We ran r2SCAN+rVV10 on P63mc AlN(10-10) on I41/a SrAu2O4(100) and found that its work of separation is 2.74 J/m², its shortest distance across is 1.51 Å and its interface dipole is -0.00677 eV.
When Fm-3m PtIn2(110) on F-43m ZnS(110) is calculated with r2SCAN+rVV10 (remark: this method failed a lab check: work of separation), the work of separation is 0.716 J/m².
We ran r2SCAN+rVV10 on P-43m Cu3NbSe4(110) with a Fm-3m NaCl(100) overlayer, coincidence cell 3 and found that its work of separation is 0.380 J/m², its shortest distance across is 2.27 Å and its interface dipole is -1.33 eV.
We ran r2SCAN+rVV10 on Cmc21 Ag2GeS3(110) on I4/mmm Na4OI2(001) and found that its work of separation is 0.389 J/m², its shortest distance across is 2.76 Å and its interface dipole is 1.10 eV.
When Fd-3m ZnRh2O4(100) with a Fm-3m CsF(100) overlayer is calculated with r2SCAN+rVV10, the work of separation is 1.04 J/m², the shortest distance across is 2.04 Å and the interface dipole is -1.45 eV.
When P42/mmc PtS(100) with a P63mc CdBr2(0001) [4H polytype] overlayer, coincidence cell 2 is calculated with r2SCAN+rVV10, the work of separation is 0.460 J/m², the shortest distance across is 2.49 Å and the interface dipole is -1.14 eV.
When P-3c1 Mg4Ta2O9(0001) with an I4/mmm In(101) overlayer is calculated with r2SCAN+rVV10 (remark: this method failed a lab check: work of separation), the work of separation is 0.611 J/m².
We ran r2SCAN+rVV10 on Fm-3m CaF2(111) on C2/c PrNbO4(110), fit 2 and found that its work of separation is 0.734 J/m², its shortest distance across is 2.39 Å and its interface dipole is 0.622 eV.
When Fm-3m RbH(100) with a Fm-3m RbF(100) overlayer is calculated with r2SCAN+rVV10, the work of separation is 0.165 J/m², the shortest distance across is 2.96 Å and the interface dipole is -0.205 eV.
We ran r2SCAN+rVV10 on Pmc21 AlGaN2(010) [wurtzite (10-10)] with a Cmcm TiSi2(010) overlayer (remark: this method failed a lab check: work of separation) and found that its work of separation is 2.55 J/m².
When P21 HfZrO4(001) [ferroelectric hafnia (100)] with a Fm-3m KBr(100) overlayer is calculated with r2SCAN+rVV10, the work of separation is 0.378 J/m², the shortest distance across is 2.76 Å and the interface dipole is -1.31 eV.
We ran r2SCAN+rVV10 on R-3m KDyS2(10-14) with a F-43m AlAs(110) overlayer and found that its work of separation is 0.695 J/m², its shortest distance across is 2.35 Å and its interface dipole is 1.53 eV.
When R3m BaTiO3(11-20) on F-43m SiGe(110) is calculated with r2SCAN+rVV10, the work of separation is 1.78 J/m², the shortest distance across is 1.70 Å and the interface dipole is -1.40 eV.
When Fm-3m Ag(110) on P42/mnm GeO2(110), fit 2 is calculated with r2SCAN+rVV10 (remark: this method failed a lab check: work of separation), the work of separation is 1.01 J/m².
When Fm-3m CdF2(111) with a Cmcm HfGe2(010) overlayer, coincidence cell 3 is calculated with r2SCAN+rVV10 (remark: this method failed a lab check: work of separation), the work of separation is 1.60 J/m².
When Fm-3m CaS(100) with a Pm-3m TiIr3(100) overlayer is calculated with r2SCAN+rVV10 (remark: this method failed a lab check: work of separation), the work of separation is 1.79 J/m².
When F-43m GaAs(110) on R-3m B(11-20), fit 2 is calculated with r2SCAN+rVV10, the work of separation is 1.68 J/m², the shortest distance across is 2.00 Å and the interface dipole is 0.369 eV.
When P42/mnm MgF2(101) on P42/mnm GeO2(100) is calculated with r2SCAN+rVV10, the work of separation is 1.86 J/m², the shortest distance across is 1.99 Å and the interface dipole is -1.72 eV.
We ran r2SCAN+rVV10 on P-6m2 InSe(0001) with a Cmcm TlI(010) overlayer and found that its work of separation is 0.267 J/m², its shortest distance across is 3.65 Å and its interface dipole is -0.0563 eV.
When Pnnm CuSe2(010) on Pmc21 AlGaN2(100) [wurtzite (11-20)], fit 2 is calculated with r2SCAN+rVV10 (remark: this method failed a lab check: work of separation), the work of separation is 0.729 J/m².
We ran r2SCAN+rVV10 on R-3m Ca2AsI(10-14) with a Fm-3m LiF(100) overlayer and found that its work of separation is 0.323 J/m², its shortest distance across is 2.38 Å and its interface dipole is -0.872 eV.
When F-43m BN(110) with a F-43m SiC(110) overlayer is calculated with r2SCAN+rVV10, the work of separation is 1.83 J/m², the shortest distance across is 1.62 Å and the interface dipole is -0.0892 eV.
When TiN(001)/CaF2(110) is calculated with r2SCAN+rVV10 (remark: this method failed a lab check: a work of adhesion's change between two substrates), the work of separation is 0.840 J/m², the work of adhesion (at most twice the metal's surface energy) is 0.843 J/m² and the contact angle is 122 degrees.
When R-3m CuAlO2(01-12) with a R-3m PdCoO2(01-12) overlayer is calculated with r2SCAN+rVV10 (remark: this method failed a lab check: work of separation), the work of separation is 2.95 J/m².
When double-layer Bi2S3 is calculated with r2SCAN+rVV10 (remark: this method failed a lab check: work of separation), the work of separation is 0.270 J/m².
We ran r2SCAN+rVV10 on Fm-3m SnF3(100) with an I4/mmm PbF4(001) overlayer and found that its work of separation is 0.370 J/m², its shortest distance across is 2.77 Å and its interface dipole is 1.05 eV.
We ran r2SCAN+rVV10 on Fm-3m HgPo(100) with a R-3m Sb(0001) overlayer and found that its work of separation is 0.452 J/m², its shortest distance across is 3.27 Å and its contact potential is -0.518 eV.
We ran r2SCAN+rVV10 on R-3c Al2O3(01-12) with an Im-3m W(100) overlayer, coincidence cell 2 (remark: this method failed a lab check: work of separation) and found that its work of separation is 2.20 J/m².
We ran r2SCAN+rVV10 on P42/mnm ZnF2(100) on I-42d CuBSe2(101), fit 2 and found that its work of separation is 0.624 J/m², its shortest distance across is 2.05 Å and its interface dipole is 1.03 eV.
We ran r2SCAN+rVV10 on F-43m AlP(110) with a Pna21 ZnSiN2(010) overlayer and found that its work of separation is 1.62 J/m², its shortest distance across is 1.83 Å and its interface dipole is -0.164 eV.
When Fm-3m CdO(100) with a Pm-3m NbIr3(100) overlayer is calculated with r2SCAN+rVV10 (remark: this method failed a lab check: work of separation), the work of separation is 2.40 J/m².
We ran r2SCAN+rVV10 on R-3m RbNdO2(0001) with a Fm-3m SrO(100) overlayer and found that its work of separation is 0.201 J/m², its shortest distance across is 3.14 Å and its interface dipole is -0.0416 eV.